DFT results

Within r²SCAN on HSE06 geometries, Mg on B's site next to O on N's site in h-BN in P63/mmc (at the measured lattice, charge -1, spin 1/2, about Cs symmetry, nucleus: B with 3 N at 1.48 to 1.51 Å, with the most spin) is found to have an e²qQ/h for ¹¹B of 0.91 MHz and a N↑ − N↓ in the atom's Voronoi cell of 0.412 electrons.